Simulation summary

| formula | system | functional | remark | average bond length for the stretching mode [Å] |
|---|---|---|---|---|
| α-cristobalite SiO2(101) with a single-silanol density of 4.9 nm⁻² | band of the O-H stretch of OH bonded to Si (2 modes per cell) at the reacting site after the step O-HfBr3* + H2O → O-HfBr2(OH)* + HBr (earlier: HfBr4 binds at O-H and loses Br as HBr), cell covering 1.6 square nanometres | PBEsol | the product may have lower forms | 0.978 |